DFT results

K₂Tl₂Al₃Si₃O₁₂Cl (P23) (temperature: 300) was studied in HSE06, where its maximum directional lattice thermal conductivity κ_lat at T = 300 K (BTE with HSE06 force constants) equals 1.44 W m-1 K-1, its average lattice thermal conductivity without isotope scattering at 300 K from the Boltzmann transport equation using HSE06 equals 1.44 W m-1 K-1, its τ_4ph⁻¹/τ_tot⁻¹ for heat-carrying phonons at T = 300 K (HSE06, Boltzmann equation) equals 11.0 %, its κ-weighted median phonon MFP (HSE06, BTE, 300 K) equals 2.7 nm, its 300 K lattice thermal conductivity (LTC) along a from the Peierls–Boltzmann equation using HSE06 equals 1.44 W m-1 K-1 and its lattice thermal conductivity κb at 300 K from HSE06 BTE calculations equals 1.44 W m-1 K-1.
Within r2SCAN, lutetium oxyhydride (LuHO) (F4̄3m) is found to have a bulk modulus B0 of 146 GPa.
Within HSE06, intrinsic part, bands filled at 300 K, HfOsTe (F-43m) is found to have a spin Hall conductivity (HSE06) of 15 ħ/e S/cm and an unconventional spin Hall conductivity (HSE06, spin polarisation along the spin flow) of 0 ħ/e S/cm.
Within r2SCAN, hR24-tungsten triboride (011̄2) is found to have a workfunction of 5.4 eV.
Within r²SCAN+rVV10, the (201) surface of Se8S (C2) is found to have a surface energy per unit area of 0.2 J/m^2.
FePd2Cu (P4/mmm) was studied in r2SCAN, where its enthalpy of formation equals -0.1 eV/atom.
Within HSE06, Ba₃SrGa₃Al₃O₁₂Te (R3) (temperature: 300) is found to have a τ_4ph⁻¹/τ_tot⁻¹ for heat-carrying phonons at T = 300 K (HSE06, Boltzmann equation) of 13.1 % and a κ-weighted median phonon MFP (HSE06, BTE, 300 K) of 13.7 nm.
α-gadolinium metaborate was studied in r2SCAN, where its rigidity modulus equals 45 GPa and its Young's modulus equals 121 GPa.
Within r2SCAN, Li₃Sr₂NbP₄ (lithium strontium niobium phosphide) (P3̄m1) is found to have a magnetic moment per atom of 0.0 μB/atom.
Within r2SCAN, the Cu-Sn compound Cu₃Sn₄ (R3̄m) is found to have a mass per unit volume of 7.87 g/cm^3, an E_hull (compound itself excluded from the hull) of 55 meV per atom, an E_coh of 3.45 eV/atom and a DOS at EF of 0.33 per eV per atom.
LiLa₂O₂(AsO₄) (P2/c) was studied in r2SCAN, where its enthalpy of formation equals -2.8 eV/atom.
GaGe₂ (gallium germanide) (I4₁/amd) was studied in G0W0 from r²SCAN, where its G0W0 electron lifetime at 2 eV equals 10.7 fs, its G0W0 electron inelastic scattering length at 2 eV equals 6.9 nm, its G0W0 electron inelastic scattering length at 5 eV equals 2.2 nm, its hot-hole lifetime at 2 eV (G0W0) equals 3.1 fs and its inelastic mean free path (IMFP) of 2 eV holes from G₀W₀ equals 1.8 nm.
Within r2SCAN, ThNi₂Si₂ (thorium nickel silicide) (I4/mmm) is found to have a blueshift of the highest-frequency Raman-active mode under 1% linear compression of 27.0 cm-1.
CsCu3O2 (P-3m1) was studied in HSE06, where its calculated energy gap equals 2.8 eV.
LiCuO₂ (lithium copper oxide) (P2₁/c) was studied in HSE06, where its magnetic moment per atom equals 0.0 μB/atom.
Within Meep, on r²SCAN+rVV10 with the gap of HSE06, LiAlTe2 (I-42d) is found to have a WGP extinction ratio at 248 nm of 44.8 dB and a wire-grid transmission for the passed polarisation at 248 nm of 32 %.
Within r²SCAN+rVV10, Cs₆PdTa₄F₂₈ (cesium palladium tantalum fluoride) (P1̄) is found to have a rigidity modulus of 6 GPa and a Young's modulus of 17 GPa.
Ag₃Pb₂Si₃P₆ (100) (I4̄3m) was studied in r²SCAN+rVV10 (remark: may be polar), where its surface energy per unit area equals 1.0 J/m^2.
BiCd(OH)Te₂·5H₂O (Cm) was studied in optB86b-vdW, where its cell volume per atom equals 14 Å3/atom.
CsSrSbO3 (P3) was studied in r2SCAN, where its enthalpy of formation equals -2.2 eV/atom.
BaSbTe₃ (010) (P2₁2₁2₁) was studied in r2SCAN, where its ionization energy equals 4.9 eV.
RbPrZnS3 (Pnma) was studied in r²SCAN+rVV10, where its mass per unit volume equals 4.30 g/cm^3 and its E_hull (compound itself excluded from the hull) equals 23 meV per atom.
PbPd₃O₈ (lead palladium oxide) (Pm) was studied in r2SCAN, where its bulk modulus B0 equals 63 GPa.
Within HSE06, RuOs₂Al₂Ge₃ (ruthenium osmium aluminum germanide) (P4̄n2) is found to have a cell volume per atom of 15 Å3/atom.